Computed values

| compound | symmetry | system | theory | remark | result |
|---|---|---|---|---|---|
| bare Ru(0001) | - | N atom (in C6H18HfN3; bonded to 2 C and Hf, and to Ru of the surface; one of 2 alike) of the adsorbed product of the step Hf(NMe2)4 → Hf(NMe2)3* + NMe2*, coverage 0.99 per nm² | r2SCAN ΔSCF on r2SCAN+rVV10 geometries | not checked against measurements; the product may have lower forms | vacuum-referenced N 1s binding-energy shift (work function of the adsorbate-free surface added) vs. N bonded to 2 C and Hf in gas-phase tetrakis(dimethylamino)hafnium 0.69 eV; initial-state contribution to the N 1s core-level shift relative to N bonded to 2 C and Hf in gas-phase Hf(NMe2)4, with the work function of the adsorbate-free surface added 2.96 eV; final-state (screening) part of the N 1s shift (relative to N bonded to 2 C and Hf in gaseous Hf(NMe2)4, after adding the adsorbate-free surface's work function) -2.27 eV |
| dried a-SiO2 with strained, exposed Si atoms and 1.4 free OH groups per nm² | - | N atom (bonded to 2 C and Si, and to Si of the surface) of intact adsorbed SiMe3(NMe2), surface coverage 0.69 nm⁻² | PBEsol ΔSCF on r2SCAN+rVV10 geometries | not checked against measurements; one small patch, and a learned potential made the glass; the surface is metastable, as it has a lower form | EB(N 1s) − EB(N 1s of N bonded to 2 C and one Si in SiMe3(NMe2) gas) 2.31 eV |
| β-Si3N4 (0001) facet functionalized with NH2 at 6.0/nm² and NH at 6.0/nm² | - | N atom (in BCl2H5HfN3; bonded to 2 H, B and Hf) of the adsorbed product of the step Hf-N-H* + BCl3 → Hf-N-BCl2* + HCl (earlier: HfCl4 binds at N-H and loses Cl as HCl, then NH3 replaces the grafted group's Cl with NH2, releasing HCl (three times)), surface coverage 0.67 nm⁻² | r2SCAN ΔSCF on r2SCAN+rVV10 geometries | not checked against measurements; the product may have lower forms | ΔEB(N 1s) relative to N bound to 3 H in NH3(g) -3.06 eV; initial-state contribution to the N 1s core-level shift relative to N bonded to 3 H in gas-phase NH3 -0.71 eV; screening contribution to the N 1s binding energy shift with respect to N bound to 3 H atoms in gaseous NH3 -2.35 eV |
| hydroxylated m-HfO2(-111) slab with 2.3 singly coordinated and 2.3 bridge-bonded OH groups per nm² of surface | - | N atom (in C6H18N3Zr; bonded to 2 C and Zr, and to Hf of the surface; one of 2 alike) of reacted Zr(NMe2)4 (split into C6H18N3Zr (on Hf and O) and C2H7N (with H from the slab, with no bond to the surface)), surface coverage 0.76 nm⁻² | r2SCAN ΔSCF on r2SCAN+rVV10 geometries | not checked against measurements; other products may be lower | N 1s XPS chemical shift referenced to nitrogen bonded to 2 C and Zr in gaseous tetrakis(dimethylamido)zirconium(IV) 0.18 eV; initial-state N 1s binding-energy shift vs. N bound to 2 C and Zr in Zr(NMe2)4(g) 1.23 eV; final-state (screening) part of the N 1s shift (relative to N bonded to 2 C and Zr in gaseous Zr(NMe2)4) -1.05 eV |
| Si2N2O | Cmc21 | P on Si's site, charge +1, atom: N with 1 P at 1.64 Å and 2 Si at 1.77 to 1.78 Å, 1.6 Å from the defect | r2SCAN ΔSCF | such values missed their lab check | N 1s core-electron binding energy shift (ΔCEBE) relative to the pristine lattice 1.69 eV; initial-state component of the nitrogen 1s XPS chemical shift, referenced to the defect-free host 1.73 eV; ΔEB(N 1s) due to final-state effects (vs. the pristine host) -0.04 eV |
| a-InGaZnO4 functionalized with OH at 6.9 groups/nm² | - | N atom (bonded to 2 C and Si, and to Ga of the surface) of intact adsorbed SiH(NMe2)3, surface coverage 0.86 nm⁻² | PBEsol ΔSCF on r2SCAN+rVV10 geometries | not checked against measurements; one small patch, and a learned potential made the glass; the surface is metastable, as it has a lower form; at best metastable, as a reacted form is lower | shift in nitrogen 1s binding energy from that of nitrogen bonded to 2 C and Si in tris(dimethylamino)silane vapour 0.28 eV |